LAK + Boltzmann transport with a constant mean free path run on monoclinic Pd5Pb3 (space group C2/c), r2SCAN structure, axes c < b < a (remark: not checked against measurements) finished: transverse orbital magnetoresistance Δρ/ρ (averaged over three axes, with field times mean free path at 100 T nm) = 6.4 %, transverse orbital magnetoresistance Δρ/ρ (averaged over three axes, with field times mean free path at 1000 T nm) = 130 %, longitudinal orbital magnetoresistance Δρ/ρ (averaged over three axes, with field times mean free path at 100 T nm) = 3.7 %, longitudinal orbital magnetoresistance Δρ/ρ (averaged over three axes, with field times mean free path at 1000 T nm) = 50 %
r2SCAN+rVV10//rev-vdW-DF2 run on reaction Ta(N(CH3)2)(NH2)* → Ta(N(CH3)2)* + NH2* on N-terminated ε-TaN(10-11) (remark: the same calculation in rev-vdW-DF2 missed its lab check) finished: activation barrier from the adsorbed reactant = 0.89 eV
PBE0-D4//rev-vdW-DF2 run on sublimation Cu2(C11H23N2O)2(s) → Cu2(C11H23N2O)2(g) (C11H23N2O has SMILES CC(C)N=C([N-]C(C)C)OC(C)(C)C), molecular crystal, space group Pbca, 4 formula units per primitive cell (remark: the same calculation in rev-vdW-DF2 missed its lab check on differences between like compounds) finished: static sublimation energy (no vibrations) = 139.9 kJ/mol, sublimation enthalpy at 298 K = 135.7 kJ/mol, D4 dispersion part of the static sublimation energy = 167.9 kJ/mol
LC-ωPBE-D3(BJ)/SMD//B3LYP-D4 with no outer waters run on coordination change from octahedral [TiF5(H2O)]⁻ to trigonal bipyramidal [TiF5]⁻ in aqueous medium (spin multiplicity 1 for both), balanced by liquid water (remark: not checked against measurements) finished: standard Gibbs energy change at 25 °C = 5.4 kJ/mol
r2SCAN-D4/SMD//B3LYP-D4 run on Si-O bond-breaking step in wet etching of low-k OSG (modeled by the Si(CH3)3-OH cluster) by aqueous F⁻, 3 further explicit waters, etchant at 1 mol/L, associative path (remark: this method missed its lab check; the change with temperature is unreliable) finished: log10 of the Eyring rate per bond in s⁻¹ (80 °C, 1 mol/L of etchant) = -1.9
HSE06 (relaxed in HSE06) run on nitrogen substituting for oxygen in amorphous indium gallium zinc oxide (In:Ga:Zn = 2:1:1), mean over sites (remark: a learned potential made the glass; not checked against measurements, and a related check on crystals missed) finished: reaction energy of filling the O vacancy (negative if favourable) (from ½N2, charge 0 when empty and -1 when filled, Fermi level at the conduction band minimum) = 0.43 eV, reaction energy of filling the O vacancy (negative if favourable) (from ½N2, charge +2 when empty and -1 when filled, Fermi level at the conduction band minimum) = 0.28 eV
ωB97X-D3(BJ) run on gas-phase oxidative addition Ir(MeCp) + HI → IrH(MeCp)I finished: Hirshfeld charge on the Ir in the product = 0.08 e
RPBE//r2SCAN+rVV10 run on Ag(111) surface carrying 1.2 adsorbed iodine atoms per nm², with no termination before adsorption, removal of one surface atom as AgI(g), 0.86 nm² cell (remark: not checked against measurements; an upper bound) finished: removal energy (at the easiest site found, with any ligands taken from the surface) = 2.04 eV
B2GP-PLYP-D3(BJ)//ωB97X-D3(BJ) run on cleavage of the SiHClBr–I bond in gas-phase SiHClBrI (remark: not checked against measurements) finished: bond dissociation energy at 0 K = 3.08 eV
binary-encounter-Bethe (BEB) theory on Hartree-Fock orbitals with an ωB97M-V threshold run on gaseous TiH2F2, name: difluorodihydridotitanium (remark: not checked against measurements; Hartree-Fock's electronic state may differ from DFT's) finished: peak total electron-impact ionization cross section = 5.65 Å², electron energy at the peak of the ionization cross section = 100 eV
r2SCAN meta-GGA run on indium(III) phosphide, P vacancy (VP), charge +3, atom: P with 4 In at 2.49 to 2.61 Å, 4.2 Å from the defect finished: Bader charge of P (ground state) = -0.80 e, change in the Bader charge of P (from the perfect crystal) = 0.02 e
ωB97M-V//PBE0-D3(BJ) run on gas-phase reaction BBr3(OMe2) → BBr3 + Me2O (remark: this method missed its lab check) finished: bond dissociation enthalpy at 298 K = 60.0 kJ/mol, Gibbs energy of reaction at 298 K and 1 bar = 11 kJ/mol, Gibbs energy of reaction at 500 K and 1 bar = -23 kJ/mol, Gibbs energy of reaction at 700 K and 1 bar = -55 kJ/mol
r2SCAN-D4//ωB97X-D3(BJ) run on gas-phase addition of N2H4 to MoO2Br2 to form MoO(NH2NH)(OH)Br2 (remark: not checked against measurements) finished: reaction enthalpy at 298 K = -50.3 kJ/mol
HSE06 on r2SCAN geometries run on amorphous Ga2O3 (a-Ga2O3), Ga atom (neighbours O at 1.83, 1.84 and 1.91 Å; H at 1.58 Å; nearest metal Ga at 3.04 Å; 1.58 Å from the defect) at an O vacancy holding one H (charge 0; as H on metal; the missing O was bonded to 3 Ga; nearest metals Ga at 2.2 Å, Ga at 2.4 Å, Ga at 2.6 Å, Ga at 3.1 Å and Ga at 3.3 Å) (remark: not checked against measurements; a learned potential made the glass; this method's Ga and In couplings were 30 to 70% too small in two measured radicals; the isotropic part lacks core polarization; this form is never the stable one in HSE06) finished: isotropic ⁶⁹Ga hyperfine coupling = 7.4 MHz, principal ⁶⁹Ga hyperfine value (smallest in size) = 2.3 MHz, principal ⁶⁹Ga hyperfine value (middle in size) = 2.5 MHz, principal ⁶⁹Ga hyperfine value (largest in size) = 17.6 MHz
r2SCAN meta-GGA run on a-HfO2/a-In3GaZn2O8 interface with a nearby oxygen vacancy, 6.4 Å into the amorphous In3GaZn2O8 from interface 1, total charge +1, reaction: H in the O vacancy → the vacancy + H on a nearby anion (remark: one path at one site in one model; only H's modes are counted; not checked against measurements) finished: zero-point correction to the forward barrier (with hydrogen) = -0.059 eV, zero-point correction to the forward barrier (with deuterium) = -0.042 eV, zero-point correction to the reverse barrier (with hydrogen) = -0.156 eV, zero-point correction to the reverse barrier (with deuterium) = -0.110 eV, zero-point correction to the reaction energy (with hydrogen) = 0.097 eV, zero-point correction to the reaction energy (with deuterium) = 0.068 eV
optB88-vdW//rev-vdW-DF2 run on elementary step (CH3)3CNH2* → (CH3)3CNH* + H* at the N/Ti-terminated (100) surface of TiN (remark: the same calculation in rev-vdW-DF2 missed its lab check) finished: activation barrier from the adsorbed reactant = 1.09 eV, energy of the transition state relative to the gas-phase reactant = -0.11 eV
r2SCAN+rVV10 run on atomic O adsorbed on a free monolayer of MoSe2, coverage 0.66 per nm² finished: deformation energy of the surface = 0.80 eV, interaction energy of the deformed adsorbate and surface = -3.54 eV, nonlocal dispersion term of the adsorption energy = -0.14 eV, zero-point energy change on adsorption = 0.11 eV, highest harmonic wavenumber of the adsorbate = 716 cm-1
r2SCAN+rVV10 run on amorphous HfO2 film surface with an areal OH density of 6.7/nm², reaction O-H* + Hf(MeCp)2Me(OMe) → O-Hf(MeCp)2(OMe)* + CH4 (Hf(MeCp)2Me(OMe) = methoxo(methyl)bis(methylcyclopentadienyl)hafnium) at a full inhibitor layer of butylphosphonic acid (bound by BuPO3H2 + OH* → PC4H10O3* + H2O; 3.3 per nm²), less one molecule per cell,, 1.19 nm² cell (remark: not checked against measurements; an unconfirmed saddle; one patch of a glass that a learned potential made) finished: transition-state energy (relative to the separated reactants) = -0.29 eV, activation barrier (from the adsorbed state) = 0.86 eV, shift of the transition-state energy by the inhibitor (inhibited less uninhibited surface, each at its best site) = 0.33 eV
ωB97M-V//ωB97X-D3(BJ) run on gaseous SiMe2(StBu), name: (tert-butanethiolato)dimethylsilicon (remark: not checked against measurements) finished: adiabatic ionization energy = 5.73 eV
r2SCAN+rVV10 + harmonic transition-state theory on rescaled r2SCAN geometries and vibrations run on NiAl (space group Pm-3m), Ar migration by the interstitial mechanism (remark: not checked against measurements; the small cell strains the interstitial, raising its energy; the small cell strains the saddle, raising its energy; most of the impurity would be trapped at vacancies, so a measured diffusivity would be lower) finished: log10 of the diffusivity in m²/s (100 °C) = -9.4, log10 of the diffusivity in m²/s (400 °C) = -8.4, log10 of the diffusivity in m²/s (800 °C) = -7.9, activation energy of diffusion (Arrhenius slope at 400 °C) = 0.16 eV, log10 of the diffusion prefactor D0 in m²/s (400 °C) = -7.2
HSE06 + one-dimensional multiphonon theory run on monoclinic IGZO (space group P2/m), Ir on the Ga site (IrGa), with its cations ordered, net spin 1 μB at charge +1 and 2 μB at charge 0 (remark: other routes probably dominate; depends on where the coupling is taken; such values missed their lab check badly, and real capture can be far faster) finished: direct multiphonon capture cross-section at 300 K (hole capture at charge 0) = 2.1e-19 cm², direct multiphonon capture cross-section at 150 K (hole capture at charge 0) = 6.9e-20 cm², direct multiphonon capture cross-section at 450 K (hole capture at charge 0) = 6.9e-19 cm², direct multiphonon capture coefficient at 300 K (hole capture at charge 0) = 1.7e-12 cm³/s, activation energy of the capture cross-section near 300 K (hole capture at charge 0) = 0.07 eV
HSE06 on r2SCAN geometries run on amorphous Ga-Zn oxide (Ga:Zn = 5:1), O atom (bonded to 3 Ga; 3.95 Å from the defect) at an O vacancy (charge +2; the missing O was bonded to 2 Ga and 2 Zn; nearest metals Ga at 2.2 Å, Ga at 2.4 Å, Zn at 2.5 Å, Zn at 2.7 Å and Ga at 3.0 Å) (remark: such values missed their lab check; a learned potential made the glass; includes a lasting rearrangement of the glass) finished: quadrupole coupling C_Q of ¹⁷O = 5.08 MHz
r2SCAN on r2SCAN+rVV10 geometries run on am-Al2O3 with a surface OH concentration of 7.2 per nm², F atom (bonded to Mo; accepting an H bond from O; F-Mo 1.95 Å) of intact adsorbed MoF6, coverage 0.90 per nm² (remark: one small patch, and a learned potential made the glass; the surface is metastable, as it has a lower form; includes a rearrangement of the slab; at best metastable, as a reacted form is lower; a bond of the surface opens) finished: Bader charge of F (ground state) = -0.66 e, Bader charge of F (with the core hole, counting its charge) = 0.00 e, adsorbate's gain of Bader electrons with the core hole (which overstates the charge transfer) = 0.17
B3LYP-D4/C-PCM run on second intermediate in the aqueous cleavage of the Ti-O bond of Ti(OH)3-OSi(OH)3 (a cluster model of a silicate of Ti) by H3PO4, 3 further explicit waters, etchant at 1 mol/L, a path on which the metal first binds the new group; at this point: with the bond whole and a new group other than water on the metal finished: Ti-O distance (bond to the leaving group) = 2.279 Å